{"formula": "Mg2TaN3", "sg": "Cmc21", "xc": "r2SCAN", "E_form [eV/atom]": -1.27}
{"formula": "La₂ZnO₄", "sg": "I4/mmm, No. 139", "xc": "HSE06", "E_form [eV/atom]": -2.85}
{"formula": "RaAc₂Te₃S₃", "sg": "C2/m, No. 12", "xc": "r2SCAN+rVV10", "E_form [eV/atom]": -1.89}
{"formula": "Ti₄Tc", "sg": "Cmcm, No. 63", "xc": "r2SCAN", "E_form [eV/atom]": -0.25}
{"formula": "CaAu₂", "sg": "Imma, No. 74", "xc": "r2SCAN+rVV10", "E_form [eV/atom]": -0.72}
{"formula": "ScAu₂Si₂", "sg": "I4/mmm, No. 139", "xc": "r2SCAN", "E_form [eV/atom]": -0.40}
{"formula": "LiGaAl", "sg": "Cmmm, No. 65", "xc": "r2SCAN", "E_form [eV/atom]": -0.18}
{"formula": "LiZn₄N₃", "sg": "P3m1, No. 156", "xc": "r2SCAN", "E_form [eV/atom]": -0.13}